First-principles data

Task: estimate the harmonic transition-state theory on r2SCAN+rVV10//rev-vdW-DF2 result for Ir(C2H4)* → Ir* + C2H4* on the Ir(211) surface (remark: the same calculation in rev-vdW-DF2 missed its lab check on barriers).
Answer: log10 kf(200 °C) in s⁻¹ 5.3, log10 kf(300 °C) in s⁻¹ 6.5, log10 kf(400 °C) in s⁻¹ 7.3 and log10 of the reverse rate constant in s⁻¹ at 300 °C, per site at unit coverages 7.3

Task: estimate the harmonic transition-state theory on r2SCAN+rVV10//rev-vdW-DF2 result for the reaction CH3CH2C(O)CHCCHC* + O* → CH3CHC(O)CHCCHC* + OH* on Ru(0001) (remark: the same calculation in rev-vdW-DF2 missed its lab check on barriers; the barrier may be too low, as DFT didn't follow the whole path).
Answer: log10 of the forward rate constant in s⁻¹ at 200 °C, per site at unit coverages -0.9, log10 of the forward rate constant in s⁻¹ at 300 °C, per site at unit coverages 1.5, log10 of the forward rate constant in s⁻¹ at 400 °C, per site at unit coverages 3.3 and log10 of the reverse rate constant in s⁻¹ at 300 °C, per site at unit coverages 5.7

Q: What does harmonic transition-state theory on RPBE//rev-vdW-DF2 give for the MoO2F2 + Al → MoO2F + AlF reaction with all species adsorbed on Mo(110)?
A: The log10 of the forward rate constant in s⁻¹ at 200 °C, per site at unit coverages is 11.0, the log10 of the forward rate constant in s⁻¹ at 300 °C, per site at unit coverages is 11.2, the log10 of the forward rate constant in s⁻¹ at 400 °C, per site at unit coverages is 11.4 and the log10 of the reverse rate constant in s⁻¹ at 300 °C, per site at unit coverages is 0.2.

Task: estimate the harmonic transition-state theory on rev-vdW-DF2 result for the reaction Ti(N(CH3)2)CpN* + H* → TiCpN* + HN(CH3)2* on N/Ti-terminated TiN(100) (remark: this method missed its lab check on barriers; the saddle is only one stage's, and another may be higher; DFT didn't follow the whole path).
Answer: log10 of the forward rate constant in s⁻¹ at 200 °C, per site at unit coverages -1.5, log10 of the forward rate constant in s⁻¹ at 300 °C, per site at unit coverages 1.4 and log10 of the forward rate constant in s⁻¹ at 400 °C, per site at unit coverages 3.5

Q: What does harmonic transition-state theory on RPBE//rev-vdW-DF2 give for SiH2Cl2(ads) → SiH2Cl(ads) + Cl(ads) on C54-TiSi2(131) (Si/Ti termination, a < b < c) (remark: it probably has a faster way to split)?
A: The log10 kf(200 °C) in s⁻¹ is 9.3, the log10 kf(300 °C) in s⁻¹ is 9.9, the log10 kf(400 °C) in s⁻¹ is 10.3, the log10 of the reverse rate constant in s⁻¹ at 300 °C, per site at unit coverages is -0.9 and the log10 of the reaction probability per incident gas molecule at 300 °C is -1.0.

Q: What does harmonic transition-state theory on optB88-vdW//rev-vdW-DF2 give for the reaction Ni(acac)* → Ni(CH3C(O)CHC(CH2)O)* + H* on Ni(111) (acac: acetylacetonate) (remark: the same calculation in rev-vdW-DF2 missed its lab check on barriers)?
A: The log10 kf(200 °C) in s⁻¹ is 7.3, the log10 kf(300 °C) in s⁻¹ is 8.1, the log10 kf(400 °C) in s⁻¹ is 8.7 and the log10 of the reverse rate constant in s⁻¹ at 300 °C, per site at unit coverages is 6.7.

Task: estimate the harmonic transition-state theory on optB88-vdW//rev-vdW-DF2 result for C2H4* → CH2CH* + H* on Rh(111) precovered with 6.0 CH3C/nm² (periodic surface cell of 1.01 square nanometres) (remark: the same calculation in rev-vdW-DF2 missed its lab check on clean surfaces' barriers).
Answer: log10 kf(200 °C) in s⁻¹ 6.5, log10 kf(300 °C) in s⁻¹ 7.5, log10 kf(400 °C) in s⁻¹ 8.3 and log10 of the reverse rate constant in s⁻¹ at 300 °C, per site at unit coverages 7.0

Q: What does harmonic transition-state theory on optB88-vdW//rev-vdW-DF2 give for Al(CH3)2Cl2* → Al(CH3)2Cl* + Cl* on the Al-terminated Al3Ti(110) surface (remark: the same calculation in rev-vdW-DF2 missed its lab check on barriers; the saddle is mainly another motion than the bond's breaking)?
A: The log10 kf(200 °C) in s⁻¹ is 7.3, the log10 kf(300 °C) in s⁻¹ is 8.3 and the log10 kf(400 °C) in s⁻¹ is 8.9.

Q: What does harmonic transition-state theory on r2SCAN+rVV10//rev-vdW-DF2 give for the reaction CHCHO* → CHCO* + H* on W(110) (remark: the same calculation in rev-vdW-DF2 missed its lab check on barriers)?
A: The log10 kf(200 °C) in s⁻¹ is 7.6, the log10 kf(300 °C) in s⁻¹ is 8.5, the log10 kf(400 °C) in s⁻¹ is 9.2 and the log10 of the reverse rate constant in s⁻¹ at 300 °C, per site at unit coverages is 1.7.

Task: estimate the harmonic transition-state theory on r2SCAN+rVV10//rev-vdW-DF2 result for dissociation of adsorbed CO into C and O adatoms on the Si-terminated NiSi2(111) surface (remark: the same calculation in rev-vdW-DF2 missed its lab check on barriers).
Answer: log10 kf(200 °C) in s⁻¹ -6.4, log10 kf(300 °C) in s⁻¹ -3.2, log10 kf(400 °C) in s⁻¹ -1.0, log10 of the reverse rate constant in s⁻¹ at 300 °C, per site at unit coverages 5.4 and log10 of the reaction probability per incident gas molecule at 300 °C -16.3